Computed values

compound; case; functional; remark; ionization energy [eV]
xenotime HoPO₄(101) surface; top layer Ho, then 2 O, from the bulk band edges; DFT (r2SCAN); 4f levels left out; 5.59